AlBN₂ (Amm2, No. 38) | r2SCAN+rVV10 | avg. distance from Al to its 3 NNs: 1.777 Å
Ga2AlAsSb2 (P3m1), (11-20) surface, 6.4 Å film | HSE06 | E_vac − E_VBM: 5.29 eV
AlGa₂As₃ (Cmc2₁, No. 36), (010) surface plane, 10.4 Å film | PBEsol | conduction band minimum below the vacuum level: 3.95 eV
WSSe, free-standing 2D crystal | PBE (remark: doubtful) | conduction band minimum below the vacuum level: 3.77 eV
CoBi₃ (Pnma, No. 62) | PBE | electronic DOS in a window of about ±0.4 eV centered on the Fermi energy: 0.645 states/eV per atom
ordered ZnS₀.₅Se₀.₅ (R3m, No. 160), neutral vacancy on the selenium sublattice (VSe) (site 1 of 2), 32-atom cell | PBEsol | theoretical largest spacing between adjacent energy levels near the Fermi level: 1.419 eV | theoretical energy gap between occupied and unoccupied states: 1.419 eV
ordered In₀.₅Al₀.₅As (R3m, No. 160), tin-for-arsenic substitution (SnAs) (next to 1 Al and 3 In), 7.14% Sn | PBE | theoretical energy gap between occupied and unoccupied states: 0.000 eV
HfRe2 (P63/mmc), (10-10) surface, 13.6 Å film | PBEsol | surface energy σ: 3.08 J m-2
ordered In₀.₆Ga₀.₄Sb (C2, No. 5) | SevenNet-0+D3(BJ) (machine-learned potential) | bulk modulus: 42 GPa
Hf₃SnSi₂Ge₂O₁₆ (Pmm2, No. 25) | PBE | mh* (harmonic average over directions): 1.656 m₀ | formation energy referenced to the Immm phases of Sn₂SiGeO₈ and Hf₂SiGeO₈: 5.563 meV/atom
BaSnS₂ (P2₁/c, No. 14), (010) surface plane, 6.0 Å film | PBEsol | E_vac − E_VBM: 3.95 eV
MnCoPdNi (Pmm2, No. 25), (110) surface plane, 8.5 Å film | PET-OMat-S (machine-learned potential) | surface energy σ: 1.61 J m-2
BaPbTi₂O₆ (I4mm, No. 107) | LAK (remark: doubtful: it includes the strain energy of another functional's geometry) | formation enthalpy: -3.05 eV/atom
platinum dibismuthide (PtBi₂) (I4/mmm, No. 139), (100) surface plane, 8.5 Å film | PBE | electronic DOS in a window of about ±0.2 eV centered on the Fermi energy: 0.555 states/eV per atom
Si₂GeC (P4̄m2, No. 115) | PBE | atomic volume: 15.3 Å³/atom
theta-aluminum oxide (C2/m, No. 12), (100) surface plane, 11.6 Å film | LDA | theoretical band gap: 4.16 eV [experiment: bulk Al2O3 (θ, C2/m): band gap 7.4 eV]